CaNbSi2O7 (C2) by v2-sregTM -> density of states within about 0.4 eV of the Fermi level 0.512 states/eV per atom
rock salt tantalum(IV) carbide, point defect $\mathrm{Zn_{Ta}}$, sublattice concentration 1/27 by r2SCAN+SOC -> density of states within about 0.4 eV of the Fermi level 0.274 states/eV per atom
NbPtSi (001) (Pnma, #62), film thickness 7.4 Å by PET-OMat-S (machine-learned potential) -> surface energy 2.16 J/m²
CrOCl, N substituting for O in a sheet, 25% N by LAK (remark: doubtful) -> ionization potential 6.85 eV